Simulation summary

formula & symmetry & system & functional & remark & result \\
\hline
ordered NbAs0.5P0.5 & Pc, monoclinic & +5.4% shear, axes [100] and [010] & PBEsol & - & lowest q = 0 optical phonon frequency ν_opt (minus sign if imaginary) 135.0 1/cm \\
In3Ga5P2As6 & R3m & at 3 GPa & HSE06 & - & theoretical bandgap 0.9 eV \\
Ti3Ge & Pm-3n & - & HSE06 & doubtful: it includes the strain energy of another functional's geometry & formation energy from the elements -0.4 eV atom⁻¹ \\
CoPd3Ni4 & P4/mmm, tetragonal & - & HSE06 & doubtful: the cell isn't fully relaxed & mean atomic volume 13 Å^3/atom \\
TiHfTaGe6 & P2, monoclinic & - & optPBE-vdW & - & formation energy from the elements -0.3 eV atom⁻¹ \\
CsYIn2Br6 & R3, rhombohedral & - & HSE06 & - & C33 11.65 GPa; C44 3.90 GPa; highest Γ-point phonon frequency of the simulation cell 176.2 1/cm; Poisson's ratio νH in the Hill approximation 0.412; isotropic aggregate VP 1.909 km/s; polycrystalline shear wave velocity 0.738 km/s \\
Pb2Zn3STe4 & R3m & - & r²SCAN+rVV10+SOC & - & mean atomic volume 32 Å^3/atom \\
TlSeS & P21/c, monoclinic & - & HSE06 & - & theoretical bandgap 1.3 eV \\
ScFBrI & R3m, rhombohedral & - & vdW-DF-C09 & without LO-TO splitting & maximum zone-center phonon frequency (no LO-TO splitting) 339 1/cm \\
ordered CdSe0.2Te0.8 & I-4, tetragonal & - & r2SCAN & - & formation energy from the elements -0.6 eV atom⁻¹ \\
CdRhPdZn & F-43m, cubic & in the MgRhPdZn lattice & HSE06 & - & lowest q = 0 optical phonon frequency ν_opt (minus sign if imaginary) 175.8 1/cm \\
ordered Sn0.5Ge0.5Te & Pm, monoclinic & - & r2SCAN & - & density of states within about 0.4 eV of the Fermi energy 0.114 states/eV per atom \\
SnSiC & P-3m1, trigonal & ε_[1-100] = +1.5%, uniaxial & r2SCAN & - & density of states within about 0.2 eV of the Fermi energy 0.074 states/eV per atom; strain energy per atom 2.322 meV/atom; uniaxial normal stress (compression negative) 2.817 GPa \\
MgHg2Te3 & I-4m2, tetragonal & - & r2SCAN & - & lowest q = 0 optical phonon frequency ν_opt (minus sign if imaginary) 19.63 1/cm \\
MgCdTe2 & P-4m2 & - & PBEsol & - & mean atomic volume 34 Å^3/atom \\
GeSi6C & R3m, rhombohedral & under 15 GPa pressure & GFN1-xTB (tight binding) & - & mean atomic volume 18 Å^3/atom \\
CoMoF6 & R-3, rhombohedral & - & LDA & not the ground state; doubtful: it relaxed to a cell whose proportions differ from the given one's by over 8% & formation energy from the elements -2.5 eV atom⁻¹ \\
ordered Sn0.25Ge0.75Se0.75Te0.25 & Pm, monoclinic & - & LC-ωPBE & - & theoretical bandgap 4.3 eV \\
CaHgO2 & R-3m & +4.5% uniaxial strain along [11-20] & r2SCAN & - & theoretical bandgap 2.6 eV \\
NbTiSi & I4/mmm & - & r2SCAN & - & density of states within about 0.2 eV of the Fermi energy 0.609 states/eV per atom \\
Ba3Ti2SnO9 & P-3m1, trigonal & - & r²SCAN+D3(BJ)-ATM & doubtful: it includes the strain energy of another functional's geometry & formation energy from the elements -3.1 eV atom⁻¹ \\
ordered Zr0.5Ti0.5Br4 & P2, monoclinic & - & MACE-MPA-0+D3(BJ) (machine-learned potential) & - & formation energy from the elements -1.6 eV atom⁻¹ \\
TaWTiC3 & R3 & - & HSE12s & - & mean atomic volume 11 Å^3/atom \\
Ca3NF3 & P21/m & - & r2SCAN & - & mean atomic volume 15 Å^3/atom \\
ordered Mg0.4Zn0.6Se0.8Te0.2 & Imm2, orthorhombic & under 8 GPa pressure & r²SCAN+D4 & - & theoretical bandgap 2.2 eV \\
TaNbC2 & P-6 & - & HSE06 & - & theoretical bandgap 0.0 eV \\
HfZn2Ga & F222, orthorhombic & - & HSE06 & - & density of states within about 0.4 eV of the Fermi energy 0.546 states/eV per atom; highest Γ-point phonon frequency of the simulation cell 190.7 1/cm \\
YLu5Ru4In2 & I4/mmm, tetragonal & - & r²SCAN+SOC & - & formation energy from the elements -0.6 eV atom⁻¹ \\
Rb2InBiI6 & R3, rhombohedral & under 1 GPa pressure & PBEsol & - & relative volume change -7.224 % \\
PbZn5S4Te2 & Cm, monoclinic & in the HgZn5S4Te2 lattice & LDA & - & theoretical bandgap 1.0 eV \\
InTe-II & - & -2.4% (111) biaxial strain & MACE-MPA-0 (machine-learned potential) & without LO-TO splitting & maximum zone-center phonon frequency (no LO-TO splitting) 76 1/cm \\
TiNbGe2Si2 & C2, monoclinic & - & PBEsol & - & density of states within about 0.2 eV of the Fermi energy 0.289 states/eV per atom; isotropic shear modulus μ (Hill approximation) 115.6 GPa; VRH Young's modulus 277.8 GPa; Drude plasma energy ħω_p averaged over directions 4.130 eV; product of resistivity and electron mean free path, averaged over directions 20.46 10⁻¹⁶ Ω m²; Poisson's ratio νH in the Hill approximation 0.202 \\